Simulation summary

gaseous CH2C≡CH, name: propargyl radical | binary-encounter-Bethe (BEB) theory on G0W0 levels//ωB97X-D3(BJ) (remark: not checked against measurements) | ⟨σ$_{ion}$ v⟩ for Maxwellian electrons at kT_e = 2 eV: 2.4e-16 m³/s | ⟨σ$_{ion}$ v⟩ for Maxwellian electrons at kT_e = 3 eV: 1.8e-15 m³/s | ⟨σ$_{ion}$ v⟩ for Maxwellian electrons at kT_e = 5 eV: 1e-14 m³/s | ⟨σ$_{ion}$ v⟩ for Maxwellian electrons at kT_e = 10 eV: 5.1e-14 m³/s
alpha-quartz SiO$_2$ (P3$_2$21), missing Si atom next to a missing O atom, most favourable atomic arrangement for each defect charge | DD-r2SCAN (remark: depends on the cell's size; not checked against measurements) | lowest principal elastic dipole moment at charge 0 (positive sign: defect expands the lattice): -32.5 eV | intermediate eigenvalue of the elastic dipole tensor in charge state 0 (positive for lattice expansion): -6.9 eV | maximum eigenvalue of the elastic dipole tensor P$_{ij}$ for q = 0 (positive = expansive): 14.8 eV